DFT results

Pt2Ni3Al5 (P4/mmm, #123) by DFT-r2SCAN => volume per atom 12.8 Å3/atom
ZrTa2 (P63/mmc, #194) by r²SCAN+D3(BJ) => volume per atom 19.8 Å3/atom
Au7Cd2Ag (Cm, #8) by DFT-PBEsol => volume per atom 17.4 Å3/atom
Cu2GaBSe2S2 (Ama2, #40) by DFT-r2SCAN => volume per atom 17.8 Å3/atom